We ran HSE06 ΔSCF on r2SCAN geometries on a fluorine–niobium defect pair (Fᵢ–Nb(Hf)) in baddeleyite-type HfO₂ (charge 0, atom: F with 3 Hf at 2.14 to 2.46 Å and 6 O at 2.26 to 2.57 Å, part of the defect) (remark: such values missed their lab check, which had only other elements) and found that its core-level F 1s binding-energy shift (relative to F on O's site at charge +1) is -2.07 eV.